Computed values

compound & symmetry & case & functional & remark & lowest optical phonon frequency at Γ (imaginary shown as negative) [cm⁻¹] \\
\hline
PtS$_{2}$ & P$\bar{3}$m1 & -0.5% axial strain in the [11$\bar{2}$0] direction & MACE-MPA-0+D3(BJ) (machine-learned potential) & doubtful: it relaxed to a cell whose proportions differ from the given one's by over 8% & 277.0 \\